First-principles data

## gaseous GeFBr⁻, doublet, anion of: bromofluorogermylene
ωB97X-D3(BJ) results
ZPE: 0.057 eV

## gaseous Ge(NMe2)2⁻, doublet, anion of: bis(dimethylamido)germanium
ωB97X-D3(BJ) results
ZPE: 4.406 eV

## gaseous BH2(OtBu)⁺, doublet, cation of: (tert-butoxy)borane
ωB97X-D3(BJ) results
ZPE: 3.867 eV

## gaseous MoCl4(NEtMe), name: tetrachloro(ethylmethylamido)molybdenum
ωB97X-D3(BJ) results
ZPE: 3.187 eV

## gaseous NiCpH⁻, doublet, anion of: (cyclopentadienyl)hydridonickel
ωB97X-D3(BJ) results
ZPE: 2.364 eV

## gaseous Hf(OMe)4(AsH3), name: (arsine)tetramethoxohafnium
ωB97X-D3(BJ) results
ZPE: 5.170 eV

## gaseous BH2(NHMe), name: (methylamino)borane
ωB97X-D3(BJ) results
ZPE: 2.099 eV

## gaseous CHBrI2⁺, doublet, rearranged, cation of: bromodiiodomethane
ωB97X-D3(BJ) results
ZPE: 0.481 eV
minimum harmonic frequency ω_min: 120 1/cm
highest harmonic frequency: 3215 1/cm

## gaseous TeF5, name: tellurium pentafluoride
ωB97X-D3(BJ) results
ZPE: 0.301 eV
minimum harmonic frequency ω_min: 131 1/cm
highest harmonic frequency: 734 1/cm

## gaseous SiCpMe, name: (cyclopentadienyl)(methyl)silicon
ωB97X-D3(BJ) results
ZPE: 3.282 eV

## gaseous Mo(PhEt)(CO), name: carbonyl(ethylbenzene)molybdenum
ωB97X-D3(BJ) results
ZPE: 4.560 eV

## gaseous GaCl3(CO)⁺, doublet, cation of: carbonyltrichlorogallium
ωB97X-D3(BJ) results
ZPE: 0.309 eV
minimum harmonic frequency ω_min: 61 1/cm
highest harmonic frequency: 2377 1/cm